Simulation summary

Compound; System; Theory; Remark; ΔE relative to the polar Pca2_1 film [meV per formula unit]
Ba-substituted Pbca HfO2 (antipolar orthorhombic), Ba/(all cations) = 3.12%, compensating O vacancy site fraction = 1.56%; polar-phase (001) in-plane lattice, ε_∥ = -2%, this phase in its lowest-energy epitaxial orientation, single quasirandom Hf31BaO63 supercell; HSE06 on r2SCAN+rVV10 geometries; not checked against measurements; -56.5
polar orthorhombic (Pca21) Hf0.5Zr0.5O2 with Sc on 6.25% of the cation sites and compensating vacancies on 1.56% of the O sites; clamped to the polar phase's (111) plane at +1% biaxial strain, in its own lowest orientation, one quasi-random Hf15Zr15Sc2O63 cell; HSE06 on r2SCAN+rVV10 geometries; not checked against measurements; 0.0
t-phase HfO2 (space group P42/nmc) with 6.25 cation% Si; polar-phase (111) in-plane lattice, ε_∥ = 0%, this phase in its lowest-energy epitaxial orientation, single quasirandom Hf30Si2O64 supercell; GGA-PBEsol; "the same calculation in r2SCAN+rVV10 missed its lab check; the tetragonal cell is distorted, and is tetragonal only on average"; -5.6
P21/c-HfO2; in-plane lattice fixed to the polar phase's (001) plane at 0% biaxial strain, most stable orientation of this phase; GGA-PBEsol; not checked against measurements; -54.6
polar orthorhombic (Pca21) ZrO2 with Gd on 6.25% of the cation sites and compensating vacancies on 1.56% of the O sites; polar-phase (001) in-plane lattice, ε_∥ = +1%, this phase in its lowest-energy epitaxial orientation, single quasirandom Zr30Gd2O63 supercell; r2SCAN meta-GGA; not checked against measurements; -5.2
antipolar orthorhombic Pbca Hf0.5Zr0.5O2; polar-phase (111) in-plane lattice, ε_∥ = -2%, this phase in its lowest-energy epitaxial orientation, single quasirandom Hf16Zr16O64 supercell; r2SCAN meta-GGA; not checked against measurements; -19.7
ZrO2 + 6.25 at.% Ti (cation basis), orthorhombic Pbca, antipolar; polar-phase (111) in-plane lattice, ε_∥ = +1%, this phase in its lowest-energy epitaxial orientation, single quasirandom Zr30Ti2O64 supercell; r2SCAN+rVV10; not checked against measurements; -0.2
tetragonal (P42/nmc) ZrO2 with Ce on 6.25% of the cation sites; clamped to the polar phase's (001) plane at +1% biaxial strain, in its own lowest orientation, one quasi-random Zr30Ce2O64 cell; GGA-PBEsol; the same calculation in r2SCAN+rVV10 missed its lab check; 28.0
polar orthorhombic (Pca21) HfO2 with Sr on 3.12% of the cation sites and compensating vacancies on 1.56% of the O sites; polar-phase (001) in-plane lattice, ε_∥ = +1%, this phase in its lowest-energy epitaxial orientation, single quasirandom Hf31SrO63 supercell; GGA-PBEsol; not checked against measurements; -5.4
antipolar orthorhombic (Pbca) Hf0.5Zr0.5O2 with Al on 6.25% of the cation sites and compensating vacancies on 1.56% of the O sites; clamped to the polar phase's (001) plane at +2% biaxial strain, in its own lowest orientation, one quasi-random Hf15Zr15Al2O63 cell; HSE06 on r2SCAN+rVV10 geometries; not checked against measurements; 12.2
Mg-substituted Pbca HfO2 (antipolar orthorhombic), Mg/(all cations) = 3.12%, compensating O vacancy site fraction = 1.56%; polar-phase (111) in-plane lattice, ε_∥ = -1%, this phase in its lowest-energy epitaxial orientation, single quasirandom Hf31MgO63 supercell; r2SCAN+rVV10; not checked against measurements; -19.5
antipolar orthorhombic (Pbca) ZrO2 with Ba on 3.12% of the cation sites and compensating vacancies on 1.56% of the O sites; clamped to the polar phase's (001) plane at -2% biaxial strain, in its own lowest orientation, one quasi-random Zr31BaO63 cell; DFT-LDA; not checked against measurements; -42.2
t-HfO2:Ca (P42/nmc) with 3.12% Ca on the cation sublattice and 1.56% charge-compensating V_O on the O sublattice; polar-phase (111) in-plane lattice, ε_∥ = -3%, this phase in its lowest-energy epitaxial orientation, single quasirandom Hf31CaO63 supercell; GGA-PBEsol; "the same calculation in r2SCAN+rVV10 missed its lab check; the tetragonal cell is distorted, and is tetragonal only on average"; -31.3
Pbcn-phase HfO2 with Ti substituting 6.25% of the cations; polar-phase (111) in-plane lattice, ε_∥ = +2%, this phase in its lowest-energy epitaxial orientation, single quasirandom Hf30Ti2O64 supercell; GGA-PBEsol; not checked against measurements; 33.7
Pbcn-phase Hf0.5Zr0.5O2 with Ce substituting 6.25% of the cations; polar-phase (111) in-plane lattice, ε_∥ = +3%, this phase in its lowest-energy epitaxial orientation, single quasirandom Hf15Zr15Ce2O64 supercell; GGA-PBEsol; not checked against measurements; 44.5
tetragonal (P42/nmc) ZrO2 with Ca on 3.12% of the cation sites and compensating vacancies on 1.56% of the O sites; clamped to the polar phase's (001) plane at -3% biaxial strain, in its own lowest orientation, one quasi-random Zr31CaO63 cell; DFT-LDA; the same calculation in r2SCAN+rVV10 missed its lab check; -40.3
monoclinic P21/c ZrO2 co-doped with Y (6.25%) and Nb (6.25%) on the cation sublattice; polar-phase (001) in-plane lattice, ε_∥ = -2%, this phase in its lowest-energy epitaxial orientation, single quasirandom Zr28Y2Nb2O64 supercell; DFT-LDA; not checked against measurements; -22.0
polar orthorhombic (Pca21) Hf0.5Zr0.5O2 with Ga on 6.25% of the cation sites and compensating vacancies on 1.56% of the O sites; polar-phase (001) in-plane lattice, ε_∥ = +2%, this phase in its lowest-energy epitaxial orientation, single quasirandom Hf15Zr15Ga2O63 supercell; GGA-PBEsol; not checked against measurements; -11.8
P21/c-ZrO2; in-plane lattice fixed to the polar phase's (001) plane at +3% biaxial strain, most stable orientation of this phase; HSE06 on r2SCAN+rVV10 geometries; not checked against measurements; -129.1
Sc-substituted Pbca ZrO2 (antipolar orthorhombic), Sc/(all cations) = 6.25%, compensating O vacancy site fraction = 1.56%; polar-phase (111) in-plane lattice, ε_∥ = +2%, this phase in its lowest-energy epitaxial orientation, single quasirandom Zr30Sc2O63 supercell; r2SCAN+rVV10; not checked against measurements; -1.4
t-phase HfO2 (space group P42/nmc) with 6.25 cation% Ce; polar-phase (001) in-plane lattice, ε_∥ = -2%, this phase in its lowest-energy epitaxial orientation, single quasirandom Hf30Ce2O64 supercell; GGA-PBEsol; the same calculation in r2SCAN+rVV10 missed its lab check; 50.2
t-ZrO2:Sr (P42/nmc) with 3.12% Sr on the cation sublattice and 1.56% charge-compensating V_O on the O sublattice; polar-phase (111) in-plane lattice, ε_∥ = +1%, this phase in its lowest-energy epitaxial orientation, single quasirandom Zr31SrO63 supercell; DFT-LDA; the same calculation in r2SCAN+rVV10 missed its lab check; 6.1
antipolar orthorhombic (Pbca) ZrO2 with Ge on 6.25% of the cation sites; clamped to the polar phase's (001) plane at -1% biaxial strain, in its own lowest orientation, one quasi-random Zr30Ge2O64 cell; HSE06 on r2SCAN+rVV10 geometries; not checked against measurements; 20.5
polar orthorhombic (Pca21) Hf0.5Zr0.5O2 with Mg on 3.12% of the cation sites and compensating vacancies on 1.56% of the O sites; polar-phase (111) in-plane lattice, ε_∥ = +2%, this phase in its lowest-energy epitaxial orientation, single quasirandom Zr16Hf15MgO63 supercell; DFT-LDA; not checked against measurements; 0.0
monoclinic P21/c ZrO2 co-doped with Y (6.25%) and Ta (6.25%) on the cation sublattice; polar-phase (001) in-plane lattice, ε_∥ = +2%, this phase in its lowest-energy epitaxial orientation, single quasirandom Zr28Y2Ta2O64 supercell; r2SCAN+rVV10; not checked against measurements; -58.4
t-phase Hf0.5Zr0.5O2 (space group P42/nmc) with 6.25 cation% Ge; polar-phase (001) in-plane lattice, ε_∥ = -2%, this phase in its lowest-energy epitaxial orientation, single quasirandom Hf15Zr15Ge2O64 supercell; r2SCAN meta-GGA; the same calculation in r2SCAN+rVV10 missed its lab check; 6.1
Ti-doped monoclinic Hf0.5Zr0.5O2 (P21/c) with 6.25% of cation sites substituted; polar-phase (111) in-plane lattice, ε_∥ = -1%, this phase in its lowest-energy epitaxial orientation, single quasirandom Hf15Zr15Ti2O64 supercell; GGA-PBEsol; "not checked against measurements; the monoclinic phase is strongly distorted"; 7.0
t-HfO2:Al (P42/nmc) with 6.25% Al on the cation sublattice and 1.56% charge-compensating V_O on the O sublattice; polar-phase (111) in-plane lattice, ε_∥ = +1%, this phase in its lowest-energy epitaxial orientation, single quasirandom Hf30Al2O63 supercell; DFT-LDA; "the same calculation in r2SCAN+rVV10 missed its lab check; the tetragonal cell is distorted, and is tetragonal only on average"; 25.1
t-Hf0.5Zr0.5O2:Gd (P42/nmc) with 6.25% Gd on the cation sublattice and 1.56% charge-compensating V_O on the O sublattice; polar-phase (111) in-plane lattice, ε_∥ = 0%, this phase in its lowest-energy epitaxial orientation, single quasirandom Hf15Zr15Gd2O63 supercell; r2SCAN+rVV10; "this method missed its lab check; the tetragonal cell is distorted, and is tetragonal only on average"; 16.5
Y-substituted Pbca Hf0.5Zr0.5O2 (antipolar orthorhombic), Y/(all cations) = 6.25%, compensating O vacancy site fraction = 1.56%; polar-phase (111) in-plane lattice, ε_∥ = -3%, this phase in its lowest-energy epitaxial orientation, single quasirandom Hf15Zr15Y2O63 supercell; r2SCAN meta-GGA; not checked against measurements; -8.9
antipolar orthorhombic (Pbca) Hf0.5Zr0.5O2 with La on 6.25% of the cation sites and compensating vacancies on 1.56% of the O sites; clamped to the polar phase's (001) plane at -2% biaxial strain, in its own lowest orientation, one quasi-random Hf15Zr15La2O63 cell; HSE06 on r2SCAN+rVV10 geometries; not checked against measurements; -36.1